Calculated properties

[r²SCAN+rVV10] Pm-3m ErMg(100) on I-42m Cu2ZnGeS4(001) (remark: this method failed a lab check: work of separation): work of separation = 3.37 J/m²
[HSE06 + SOC] In0.4375Ga0.5625Sb/Al0.1875Ga0.8125Sb on In0.25Al0.75Sb(001): electron barrier from the first layer into the second = 0.197 eV, hole barrier from the first layer into the second = 0.0343 eV, calculated first layer's gap = 0.256 eV, calculated second layer's gap = 0.488 eV
[r²SCAN+rVV10] hexagonal BN(0001) grown on trigonal MgI2(0001): work of separation = 0.263 J/m², shortest distance across = 3.67 Å, interface dipole = -0.102 eV
[r²SCAN+rVV10 with HSE06 band edges] enargite-type Cu3PSe4(010)/scheelite-type CaZnF4(112): valence offset (film less substrate) = 4.47 eV, conduction offset (film less substrate) = -2.28 eV